{"formula": "Cs2SrPb2Se4", "sg": "C2/m", "case": "neutral Se vacancy (7-fold site), 27-atom cell, from the pure elements", "xc": "optB88-vdW", "remark": "doubtful: it includes the strain energy of another functional's geometry", "E_form [eV]": 2.7}
{"formula": "O8 Si1 Ti2 Zr1", "sg": "Cmmm, no. 65", "case": "neutral Si antisite on the Zr site, relative to the pure elements, supercell of 48 atoms", "xc": "MACE-MPA-0+D3(BJ) (machine-learned potential)", "E_form [eV]": 2.3}
{"formula": "InGa6P3Sb4", "sg": "Cm", "case": "neutral Ga-on-Sb antisite (site 3 of 4), 42-atom cell, from the pure elements", "xc": "vdW-DF-cx", "remark": "doubtful: it includes the strain energy of another functional's geometry", "E_form [eV]": 0.8}
{"formula": "ordered Ge0.6Si0.4", "sg": "C2/c, no. 15", "case": "neutral vacancy on the Ge sublattice (site 3 of 3), Ge-rich case, periodic cell with 50 atoms", "xc": "r²SCAN", "E_form [eV]": 3.6}
{"formula": "ordered In0.125Al0.875N", "sg": "Cm, no. 8", "case": "neutral interstitial In, relative to the pure elements, supercell of 32 atoms", "xc": "PET-OMat-S (machine-learned potential)", "E_form [eV]": 10.6}
{"formula": "Ge11 Sn1", "sg": "C222, no. 21", "case": "neutral Sn antisite on the Ge site (site 5 of 5), Sn-rich case, periodic cell with 24 atoms", "xc": "PET-OMAD-S (machine-learned potential)", "E_form [eV]": 0.2}
{"formula": "ordered Cd0.75Hg0.25Se", "sg": "Pm, no. 6", "case": "neutral vacancy on the Se sublattice (site 1 of 4), relative to the pure elements, supercell of 32 atoms", "xc": "HSE06", "remark": "doubtful: it includes the strain energy of another functional's geometry", "E_form [eV]": 2.3}
{"formula": "Cd6Zn2SSe7", "sg": "P3m1", "case": "neutral S-on-Se antisite (site 1 of 7), 48-atom cell, from the pure elements", "xc": "r2SCAN+D3(BJ)-ATM", "remark": "doubtful: it includes the strain energy of another functional's geometry", "E_form [eV]": -0.1}
{"formula": "CdZnS2", "sg": "P-4m2", "case": "neutral Cd vacancy, 32-atom cell, from the pure elements", "xc": "r²SCAN", "E_form [eV]": 4.3}
{"formula": "Hf2PtS4Se2", "sg": "P3m1", "case": "neutral S vacancy (site 4 of 4), 36-atom cell, from the pure elements", "xc": "rVV10", "remark": "doubtful", "E_form [eV]": 4.3}
{"formula": "S1 Sc1 Te1", "sg": "Cmcm, no. 63", "case": "neutral vacancy on the Sc sublattice, relative to the pure elements, supercell of 36 atoms", "xc": "HSE06", "remark": "doubtful: it includes the strain energy of another functional's geometry", "E_form [eV]": 4.0}
{"formula": "La2CoPtO6", "sg": "P21/c", "case": "neutral La vacancy, 40-atom cell, from the pure elements", "xc": "r²SCAN", "E_form [eV]": 10.0}
{"formula": "Nb1 S8 Ta2 W1", "sg": "P-6m2, no. 187", "case": "neutral Nb antisite on the Ta site, relative to the pure elements, supercell of 36 atoms", "xc": "PET-MAD-S 1.6 (machine-learned potential)", "remark": "doubtful: it includes the strain energy of another functional's geometry", "E_form [eV]": 0.0}
{"formula": "LaIr2GeP", "sg": "P4/nmm", "case": "neutral P-on-Ir antisite (4-fold site), 30-atom cell, from the pure elements", "xc": "HSE06", "remark": "doubtful: it includes the strain energy of another functional's geometry", "E_form [eV]": 1.4}
{"formula": "Fr4AuBr3", "sg": "Cmmm", "case": "neutral Br-on-Au antisite, 32-atom cell, from the pure elements", "xc": "r2SCAN+rVV10", "E_form [eV]": -3.9}
{"formula": "Ag1 Nb1 Pd14", "sg": "P4/mmm, no. 123", "case": "neutral vacancy on the Pd sublattice (site 3 of 5), relative to the pure elements, supercell of 32 atoms", "xc": "BEEF-vdW", "remark": "doubtful: it includes the strain energy of another functional's geometry", "E_form [eV]": 1.2}
{"formula": "CoPdNi10", "sg": "Imm2", "case": "neutral Co-on-Ni antisite (site 4 of 7), 36-atom cell, from the pure elements", "xc": "r²SCAN", "E_form [eV]": -0.2}
{"formula": "Cu1 Ga1 O4 Si1", "sg": "I212121, no. 24", "case": "neutral vacancy on the Cu sublattice, relative to the pure elements, supercell of 28 atoms", "xc": "r²SCAN", "E_form [eV]": -0.5}
{"formula": "Al8 Cu1 Pt2 Ru1", "sg": "P422, no. 89", "case": "neutral vacancy on the Pt sublattice (next to 8 Al and 2 Cu), relative to the pure elements, supercell of 24 atoms", "xc": "r2SCAN-L", "E_form [eV]": 2.4}
{"formula": "Sc5As3", "sg": "P63/mcm", "case": "neutral As interstitial, 32-atom cell, As-rich", "xc": "PBEsol", "E_form [eV]": -1.3}
{"formula": "Cd5 S4 Te2 Zn1", "sg": "P3m1, no. 156", "case": "neutral vacancy on the S sublattice (site 2 of 4), relative to the pure elements, supercell of 36 atoms", "xc": "r²SCAN", "E_form [eV]": 3.0}
{"formula": "Hf1 In1 Pd2", "sg": "P4/mmm, no. 123", "case": "neutral Hf antisite on the In site, relative to the pure elements, supercell of 32 atoms", "xc": "r²SCAN", "E_form [eV]": 0.1}
{"formula": "β-LiPb", "sg": "Pm-3m, no. 221", "case": "neutral Pb antisite on the Li site, Pb-rich case, periodic cell with 32 atoms", "xc": "r²SCAN", "E_form [eV]": 0.7}
{"formula": "Bi1 Ge1 Li1 Te3", "sg": "P3m1, no. 156", "case": "neutral vacancy on the Li sublattice, relative to the pure elements, supercell of 24 atoms", "xc": "PET-MAD-S 1.6 (machine-learned potential)", "E_form [eV]": 1.7}